First-principles data

compound	case	functional	remark	ionization energy [eV]
MoSSe	ultrathin sheet, two stacked monolayers, same orientation, sulfur over hollow sites	LDA	doubtful	4.69
germanium(IV) selenide	ultrathin sheet, bilayer, parallel stacking, Se over Se	r²SCAN+D3(BJ)	-	5.87
MoTe2	sheet	HSE06@PBE	doubtful: the step to a band edge, which was taken from another method's bands, may not hold here	4.95
HfS2	sheet, two layers, turned 180°, S over S	PBE+D3(BJ)	-	6.32
gallium monoselenide	ultrathin sheet, bilayer, parallel stacking, Se over Se	vdW-DF-cx	-	5.59
WSeTe	ultrathin sheet, bilayer, 180° twist, Te on top of W	rev-vdW-DF2	doubtful	5.53
indium(II) sulfide	ultrathin sheet, two stacked monolayers, same orientation, sulfur over hollow sites	PBE+D3(BJ)	-	6.10
tungsten(IV) telluride	ultrathin sheet, bilayer, 180° twist, Te on top of W	rev-vdW-DF2	-	4.91
SnBiSbTe4	sheet	LDA	doubtful	5.25
SnSb₂Te₄	ultrathin sheet, bilayer, parallel stacking, Te over Sb	LDA	-	5.08
InScSTe₂	ultrathin sheet, bilayer, parallel stacking, S over In	PBE+D3(BJ)	doubtful	4.86
WS2	sheet, two layers, parallel, S over W	LAK	doubtful	5.44